Simulation summary

| Formula | Space group | Theory | Remark | Result |
|---|---|---|---|---|
| monoclinic Zn2MgCaBa2Se6 | No. 12 | GGA-PBEsol | - | mh* (harmonic average over directions) 0.437 m_e; Hill-averaged shear modulus GH 18.64 GPa; E_VRH 47.27 GPa; highest phonon frequency at q = 0 for the cell used in the calculation 255.7 cm-1; VRH Poisson's ratio 0.268; longitudinal acoustic velocity (polycrystalline average) 3.385 km s⁻¹ |
| CoNi2Si3P6 | C2 | GGA-PBEsol | - | longitudinal acoustic velocity (polycrystalline average) 6.734 km s⁻¹; polycrystalline shear wave velocity 3.219 km s⁻¹; ΘD (elastic) 424.0 K |
| hexagonal TaC2 | No. 191 | HSE06 | - | enthalpy of formation 1.5 eV per atom |
| antiperovskite tetramanganese nitride | - | GGA-PBEsol | - | min. optical phonon freq. at Γ (imag. as negative) 130.7 cm-1 |
| MnFe2ZnN | P4/mmm | LDA | doubtful: it includes the strain energy of another functional's geometry | enthalpy of formation -0.2 eV per atom |
| tetragonal ordered Cs0.25K0.25Rb0.5AgTe | No. 107 | GGA-PBEsol | - | Hill-averaged shear modulus GH 10.59 GPa; E_VRH 27.33 GPa; elastic stiffness c11 44.66 GPa; elastic stiffness c12 12.51 GPa; elastic stiffness c13 14.16 GPa |
| cubic perovskite NbBaO3 | - | HSE03+SOC | - | computed VBM–CBM gap 0.0 eV |
| Ni2CuIn | P4/mmm | LDA | - | min. optical phonon freq. at Γ (imag. as negative) 129.7 cm-1 |